DFT results

* c-BN, B-on-N antisite defect (B_N), spin state with total moment 1 μB for defect charge -1 and 0 μB for defect charge -2: DD-r2SCAN (remark: such values missed their lab check) relaxation energy (charge -1, from the geometry of charge -2) 0.81 eV, Huang Rhys factor (charge -1, from the geometry of charge -2) 6.4, effective phonon energy (charge -1, along the -1/-2 configuration coordinate) 120 meV, relaxation energy (charge -2, from the geometry of charge -1) 0.83 eV, Huang Rhys factor (charge -2, from the geometry of charge -1) 6.1, effective phonon energy (charge -2, along the -1/-2 configuration coordinate) 131 meV
* amorphous Ga-Zn oxide (Ga:Zn = 1:2), O atom (neighbours Ga at 1.87 Å (which has 4 O), Ga at 1.89 Å (4 O), Zn at 2.08 Å (4 O), Zn at 2.10 Å (4 O)), defect-free, quenched sample 7, 1 eV broadening, energy scale calibrated to ZnO's measured peak: r2SCAN with a full core hole (remark: such values missed their lab check; a learned potential made the glass) onset of the O K-edge absorption (where the cross-section reaches 0.25 Mb) 533.12 eV, centroid of the O K-edge absorption (over 528 to 548 eV) 538.70 eV, peak energy of the O K-edge absorption (1st of 3 peaks) 535.4 eV, peak energy of the O K-edge absorption (2nd of 3 peaks) 537.0 eV, peak energy of the O K-edge absorption (3rd of 3 peaks) 545.3 eV